First-principles data

| crystal | space group | case | method | remark | result |
|---|---|---|---|---|---|
| LaCrAs2(11-20) | R-3m, #166 | film thickness 4.0 Å | HSEsol | - | net magnetization 0.75 μB/atom |
| K2NaInBr4 | P2/m, #10 | neutral Na-site vacancy (VNa), 32-atom host supercell | DFT-r2SCAN | - | avg. 1NN radial relaxation around the defect (+ outward, − inward) 0.233 angstrom; largest atomic shift in the host crystal 0.317 angstrom |
| Sc2MnPt9 | P4/mmm, #123 | neutral O interstitial (O_i), 24-atom host supercell | DFT-PBEsol | - | largest atomic shift in the host crystal 0.268 angstrom |
| L12 TaCo3 | - | - | optB88-vdW | - | theoretical band-gap energy 0.00 eV |
| Sr4Sn2Bi5 | P-1 | neutral Sn vacancy, 33-atom cell | DFT (LDA) | - | average DOS within approximately ±0.4 eV of the Fermi level 0.484 states/eV per atom |
| IrNiSi | F-43m | (110) surface, 3.8 Å film | r2SCAN+rVV10 | - | average DOS within approximately ±0.2 eV of the Fermi level 1.152 states/eV per atom |
| Ta4Ru5Zn | P4/mmm, #123 | neutral Ta-site vacancy (VTa) (8-fold site), 40-atom supercell, elemental reference states | DFT-r2SCAN | - | formation energy E_f 0.62 eV |
| Ti2Ge | P-62m | - | DFT-HSE06 | - | theoretical band-gap energy 0.00 eV |
| YSbS3 | P21/m | (010) surface, 8.1 Å film | DFT-HSE06 | - | mean NN distance 2.498 angstrom; film thickness measured between the outermost atomic centers 6.719 angstrom; min. internuclear distance 2.354 angstrom |
| RbHgTlCl6(11-20) | P312, #149 | film thickness 10.2 Å | MACE-MPA-0 (machine-learned potential) | - | surface energy γ 0.05 J m-2 |
| CrRh8(100) | I4/mmm, #139 | film thickness 8.0 Å | rev-vdW-DF2 | - | work function φ 4.76 eV |
| tetragonal strontium titanium oxide | - | Re replacing Sr (ReSr), substitution level 1/8 | optB88-vdW | doubtful: it includes the strain energy of another functional's geometry | substitutional energy 11.05 eV |
| Pt3S2Se2Te2 | C2/m, #12 | - | DFT-HSE06 | - | theoretical band-gap energy 0.00 eV |
| Pt4Ag | C2/m, #12 | - | DFT-PBEsol | - | average DOS within approximately ±0.2 eV of the Fermi level 1.410 states/eV per atom |
| MoPdSe4 | P2_1/c, #14 | - | DFT-HSE06 | doubtful: a missing or small moment may come from starting with too little spin, or none | mean atomic volume 19.2 A^3/atom |
| Rh4Bi3PS4 | R3, #146 | - | MACE-MPA-0+D3(BJ) (machine-learned potential) | - | ΔE_f -0.56 eV per atom |